Calculated properties

r2SCAN meta-GGA predicts that GaAl<sub>4</sub>BAs<sub>6</sub> [#156] has a Debye temperature derived from elastic moduli of 404.4 K.

DFT (PBEsol) predicts that RuGe<sub>2</sub> [#140] has a Debye temperature derived from elastic moduli of 406.1 K.

r2SCAN meta-GGA gives SrGeSb<sub>2</sub>O<sub>8</sub> [#12] a Debye temperature derived from elastic moduli of 357.7 K.

PET-OMat-S (machine-learned potential) predicts that ordered Al<sub>0.25</sub>Ga<sub>0.75</sub>N [#25] has a Debye temperature derived from elastic moduli of 670.2 K.

DFT (PBEsol) gives Ti<sub>2</sub>Cu<sub>3</sub>Ni [#65] a Debye temperature derived from elastic moduli of 299.4 K.

MEAM (force field) gives YPd [Pm-3m] a Debye temperature derived from elastic moduli of 291.6 K.

PET-OMat-S+D3(BJ) (machine-learned potential) gives Ga<sub>2</sub>AlAs<sub>3</sub> [#8] a Debye temperature derived from elastic moduli of 338.6 K.

HSE06 hybrid DFT predicts that TaIrSi [Pnma] has a Debye temperature derived from elastic moduli of 422.3 K.

r2SCAN meta-GGA gives SiSeO [#144] a Debye temperature derived from elastic moduli of 356.6 K.

r2SCAN meta-GGA predicts that CdGe<sub>2</sub> [#166] (on the lattice of MgGe2) has a Debye temperature derived from elastic moduli of 230.5 K.

PET-MAD-S 1.6 (machine-learned potential) predicts that IrSb [#216] has a Debye temperature derived from elastic moduli of 110.7 K.

HSE06 hybrid DFT gives ZrB [#62] a Debye temperature derived from elastic moduli of 695.8 K.

DFT (PBEsol) predicts that AgScSe<sub>2</sub> [#156] has a Debye temperature derived from elastic moduli of 206.0 K.

r2SCAN meta-GGA gives CoPdS<sub>2</sub> [#187] a Debye temperature derived from elastic moduli of 364.0 K.

PET-OMat-S (machine-learned potential) predicts that Ba<sub>2</sub>CoZnN<sub>2</sub> [#47] has a Debye temperature derived from elastic moduli of 291.9 K.

r2SCAN meta-GGA gives Sr<sub>3</sub>Sc<sub>2</sub>O<sub>5</sub>Te [#123] a Debye temperature derived from elastic moduli of 406.5 K.